Computed values

rhombohedral BeZn4S5 [R3m] by HSE06 hybrid DFT => calculated energy band gap 3.74 eV
Co2Fe3 [C2/m], +1.2% biaxial strain in the (001) plane by HSE06 hybrid DFT => calculated energy band gap 0.00 eV
BiSbOS2 [P4/nmm], +3% biaxial strain in the (001) plane by HISS+SOC => calculated energy band gap 0.68 eV
monoclinic BaCuBiSe3 [P2_1/m] by HSE06 hybrid DFT => calculated energy band gap 1.58 eV
orthorhombic CsMgAgTe2 [Cmme] by DFT (PBEsol) => calculated energy band gap 2.11 eV
Ca2LaTaO6 [R-3] by optB88-vdW => calculated energy band gap 3.69 eV
NiAs-type TiAs [P63/mmc], +3% shear strain between [11-20] and [1-100] by rMS-RPBEl => calculated energy band gap 0.00 eV
monoclinic TiCr5 [C2/m], with the lattice vectors of TiV5 by HSE06 hybrid DFT => calculated energy band gap 0.00 eV
monoclinic PdSiS3 [C2/m] by DFT-LDA => calculated energy band gap 1.02 eV
tetragonal YScIn2N4 [P4mm], -2% strain applied along the [001] axis by rSCAN => calculated energy band gap 0.89 eV
tetragonal Zn2SiO4 [I-42m], at a pressure of 3 GPa by HSE06 hybrid DFT => calculated energy band gap 4.70 eV; vs measured: Zn2SiO4 (willemite, R-3) at ambient pressure: band gap 5.4 eV
trigonal NiCo2Si2 [P3m1] by OFR2 => calculated energy band gap 0.00 eV
tetragonal Hf3SnO8 [I-42m] by HSE06 hybrid DFT (remark: doubtful: two programs disagree under PBEsol) => calculated energy band gap 5.59 eV
rhombohedral CdAlSbSe [R3m], with the lattice vectors of CdAlSbS by MGGAC => calculated energy band gap 1.84 eV
Sc2PdAu [P4/mmm] by rMS-RPBEl => calculated energy band gap 0.00 eV
rhombohedral Y2ZnNi3 [R-3m] by HSE06 hybrid DFT => calculated energy band gap 0.00 eV